Computed values

With r2SCAN meta-GGA, we obtain for LuSi<sub>2</sub> (Cmcm) a calculated band gap of 0.00 eV.